First-principles data

solid Mo(dmamp)2(NtBu)2, molecular crystal, space group P-1, Z = 2 in the primitive cell, hypothetical structure based on the W analogue by rev-vdW-DF2 (remark: this method missed its lab check on differences between like compounds; this functional's sublimation energies depend on the pseudopotentials) => sublimation enthalpy at 298 K 126.6 kJ/mol